Calculated properties

Compound & Space group & System & Theory & Remark & Result \\
\hline
Na2BaMg(PO4)2 & P-3 & - & PET-MAD corrected by r2SCAN, by classical dynamics & an upper limit & log10 of the Na tracer diffusion coefficient (or its upper bound) at 600 K with 2% Na vacancies, from MD with a DFT-corrected potential -7.79 cm²/s; base-10 logarithm of the partial ionic conductivity of sodium at 600 K with 2% of Na sites unoccupied (value or upper bound) -3.25 log₁₀ of S/cm \\
BrMoNa$_{3}$O$_{4}$ & P4/nmm, No. 129 & element: Na, temperature: 600, vacancies: 2 & PET-MAD corrected by r2SCAN+U, by classical dynamics & - & log10 of the Na tracer diffusion coefficient (or its upper bound) at 600 K with 2% Na vacancies, from MD with a DFT-corrected potential -6.34 cm²/s; base-10 logarithm of the partial ionic conductivity of sodium at 600 K with 2% of Na sites unoccupied (value or upper bound) -1.34 log₁₀ of S/cm \\
BH$_{3}$Na & C2/c, No. 15 & element: Na, temperature: 600, vacancies: 2 & PET-MAD corrected by r2SCAN, by classical dynamics & an upper limit & log10 of the Na tracer diffusion coefficient (or its upper bound) at 600 K with 2% Na vacancies, from MD with a DFT-corrected potential -5.79 cm²/s; base-10 logarithm of the partial ionic conductivity of sodium at 600 K with 2% of Na sites unoccupied (value or upper bound) -1.03 log₁₀ of S/cm \\
Cl$_{5}$DyNa$_{2}$ & P2$_{1}$/c, No. 14 & element: Na, temperature: 600, vacancies: 2 & PET-OMat corrected by r2SCAN+rVV10, by classical dynamics & - & log10 of the Na tracer diffusion coefficient (or its upper bound) at 600 K with 2% Na vacancies, from MD with a DFT-corrected potential -6.20 cm²/s; base-10 logarithm of the partial ionic conductivity of sodium at 600 K with 2% of Na sites unoccupied (value or upper bound) -1.52 log₁₀ of S/cm; E$_{a}$ for Na diffusion (2% Na-site vacancies, DFT-corrected MLIP-MD) 0.72 eV \\
Cl$_{9}$Er$_{2}$Na$_{3}$ & R32, No. 155 & element: Na, temperature: 600, vacancies: 2 & PET-OMat corrected by r2SCAN, by classical dynamics & - & log10 of the Na tracer diffusion coefficient (or its upper bound) at 600 K with 2% Na vacancies, from MD with a DFT-corrected potential -6.94 cm²/s; log₁₀ Na-ion conductivity (or upper bound) at 600 K with 2% Na vacancies from MD with a DFT-corrected potential -2.36 S/cm \\
BaNa$_{4}$O$_{3}$ & C2/m, No. 12 & element: Na, temperature: 600, vacancies: 2 & PET-MAD corrected by r2SCAN, by classical dynamics & - & log10 of the Na tracer diffusion coefficient (or its upper bound) at 600 K with 2% Na vacancies, from MD with a DFT-corrected potential -5.64 cm²/s; base-10 logarithm of the partial ionic conductivity of sodium at 600 K with 2% of Na sites unoccupied (value or upper bound) -0.07 log₁₀ of S/cm; E$_{a}$ for Na diffusion (2% Na-site vacancies, DFT-corrected MLIP-MD) 0.24 eV \\
NaSrErF6 & P3 & element: Na, temperature: 600, vacancies: 2 & PET-OMat corrected by r2SCAN, by classical dynamics & perhaps an upper limit & log10 of the Na tracer diffusion coefficient (or its upper bound) at 600 K with 2% Na vacancies, from MD with a DFT-corrected potential -5.87 cm²/s \\
CdErF$_{6}$Na & P3, No. 143 & element: Na, temperature: 600, vacancies: 2 & PET-OMat corrected by r2SCAN, by classical dynamics & perhaps an upper limit & log10 of the Na tracer diffusion coefficient (or its upper bound) at 600 K with 2% Na vacancies, from MD with a DFT-corrected potential -5.97 cm²/s \\
CaErF$_{6}$Na & P3, No. 143 & element: Na, temperature: 600, vacancies: 2 & PET-OMat corrected by r2SCAN, by classical dynamics & perhaps an upper limit & log10 of the Na tracer diffusion coefficient (or its upper bound) at 600 K with 2% Na vacancies, from MD with a DFT-corrected potential -5.56 cm²/s \\
K2NaMgH5 & P4/nmm & element: Na, temperature: 600, vacancies: 2 & PET-MAD corrected by r2SCAN, by classical dynamics & an upper limit & log10 of the Na tracer diffusion coefficient (or its upper bound) at 600 K with 2% Na vacancies, from MD with a DFT-corrected potential -5.52 cm²/s; base-10 logarithm of the partial ionic conductivity of sodium at 600 K with 2% of Na sites unoccupied (value or upper bound) -1.25 log₁₀ of S/cm \\